Calculated properties

compound & symmetry & system & functional & remark & ionization energy [eV] & lab value \\
\hline
CSi₃ (112̄0) surface & P3m1, no. 156 & 6.8 Å thick & DFT (PBE) & - & 4.69 & - \\
CrOCl (chromium(III) oxide chloride) & Pmmn, no. 59 & sheet, 2-layer-thick film & LDA+U & - & 6.84 & - \\
ZrO₂ (zirconium oxide) & - & (010) film, about 8 Å thick, with tin in place of the outermost zirconium & DFT-LDA & - & 6.02 & - \\
SnGe₂O₆ (001) surface & C2/c, no. 15 & 7.9 Å thick & r2SCAN meta-GGA & - & 7.47 & - \\
Zn₂PI & R3m, no. 160 & sheet, 4-layer-thick film & rev-vdW-DF2 & doubtful: the result may have an error that comes from the set-up or the analysis & 4.18 & - \\
SnO (tin(II) oxide) & Pbcm, no. 57 & sheet, 1L & HSE06@PBE & - & 5.70 & SnO (P4/nmm): ionisation energy 4.65 eV (film, p-type, measured in air, photoelectron spectroscopy in air) \\
rock-salt strontium monotelluride (110) surface & - & 11.9 Å thick & DFT (PBE) & - & 4.06 & - \\
Ga₄AlSb₅ (100) surface & Imm2, no. 44 & 4.4 Å thick & DFT (PBE) & - & 4.88 & - \\